| Compound | Space group | System | Theory | Result |
|---|---|---|---|---|
| Co4Ni | No. 71 | (100) biaxial strain, ε = +2.4% | MS0 | density of electronic states g(E) within roughly 0.2 eV on either side of the Fermi level 0.636 states/eV per atom; degree of spin polarisation around EF -52.03 %; largest local magnetic moment (spin contribution) 1.781 μB |
| TaRh2 | No. 63 | (010) biaxial strain, ε = -2.4% | r2SCAN+SOC | density of electronic states g(E) within roughly 0.2 eV on either side of the Fermi level 0.645 states/eV per atom; strain energy Es 21.77 meV atom⁻¹; mean in-plane stress (negative in compression) -9.853 GPa |
| Ti3NbRu4 | No. 123 | - | EV93 | density of electronic states g(E) within roughly 0.2 eV on either side of the Fermi level 0.468 states/eV per atom |
| Zr2Zn3Ga | No. 25 | - | HSE06 | density of electronic states g(E) within roughly 0.2 eV on either side of the Fermi level 0.351 states/eV per atom; modulus of rigidity (Hill average) 85.78 GPa; E_Hill 205.3 GPa; ν (Hill average) 0.197; polycrystalline longitudinal sound velocity 5.625 km/s; aggregate shear-wave velocity VS 3.455 km/s |
| Cu5Ga | No. 65 | +2% biaxial (001) strain at constant perpendicular cell length | PBEsol | density of electronic states g(E) within roughly 0.2 eV on either side of the Fermi level 0.328 states/eV per atom; strain energy Es 9.472 meV atom⁻¹; mean in-plane stress (negative in compression) 6.035 GPa |
| IrPdGeSi | No. 31 | - | optB86b-vdW | density of electronic states g(E) within roughly 0.2 eV on either side of the Fermi level 0.213 states/eV per atom |
| Pb4Ge3Sn | Cm | - | v2-sregTM | density of electronic states g(E) within roughly 0.2 eV on either side of the Fermi level 0.489 states/eV per atom |
| L12 Ni3Sn | No. 221 | - | r2SCAN+rVV10 | density of electronic states g(E) within roughly 0.2 eV on either side of the Fermi level 0.657 states/eV per atom; Fermi-surface average of vF 1.522 10⁵ m/s; directionally averaged bare plasma frequency 1.701 eV; direction-averaged ρλ 28.04 10⁻¹⁶ Ω m² |